Computed values

## In-Ga-Zn oxide (amorphous, 1:4:1 metal atomic ratio), O atom (neighbours Ga at 1.84 Å (which has 4 O), Zn at 1.92 Å (4 O), In at 2.26 Å (5 O)), defect-free quenched configuration #5, spectral broadening 1 eV, measured ZnO peak used as the energy calibration standard
r2SCAN with half a core hole results
remark: such values missed their lab check; a learned potential made the glass
leading-edge position of the O K-edge XAS at σ_abs = 0.25 Mb: 531.90 eV
center of mass of the O K-edge XAS spectrum between 528 and 548 eV: 538.68 eV
E_peak (O K-edge XAS, peak 1 of 2): 535.1 eV
O K-edge XAS peak position (peak 2 of 2): 543.0 eV

## a-InGaZnO4 model prepared by cooling at 270 K/ps, O atom (neighbours Ga at 1.98 Å (which has 5 O), In at 2.07 Å (4 O), In at 2.08 Å (5 O); 3.18 Å from the defect) at an O vacancy (charge +2; the missing O was bonded to 2 In, 1 Ga and 1 Zn; nearest metals In at 2.3 Å, Zn at 2.5 Å, In at 3.0 Å, Ga at 3.3 Å and Ga at 3.4 Å), broadening of 1 eV, energy axis shifted so the ZnO peak matches experiment
LAK with a full core hole on r2SCAN geometries results
remark: such values missed their lab check; a learned potential made the glass; includes a lasting rearrangement of the glass
leading-edge position of the O K-edge XAS at σ_abs = 0.25 Mb: 531.21 eV
center of mass of the O K-edge XAS spectrum between 528 and 548 eV: 538.46 eV
E_peak (O K-edge XAS, peak 1 of 2): 532.6 eV
O K-edge XAS peak position (peak 2 of 2): 539.7 eV

## In-Ga-Zn oxide (amorphous, 3:2:1 metal atomic ratio), O atom (neighbours Ga at 1.94 Å (which has 5 O), Zn at 1.94 Å (4 O), In at 2.03 Å (5 O)), defect-free quenched configuration #3, spectral broadening 1 eV, measured ZnO peak used as the energy calibration standard
r2SCAN with half a core hole results
remark: such values missed their lab check; a learned potential made the glass
leading-edge position of the O K-edge XAS at σ_abs = 0.25 Mb: 531.60 eV
center of mass of the O K-edge XAS spectrum between 528 and 548 eV: 538.92 eV
E_peak (O K-edge XAS, peak 1 of 3): 534.7 eV
O K-edge XAS peak position (peak 2 of 3): 536.6 eV
O K-edge XANES peak position (peak 3 of 3): 538.1 eV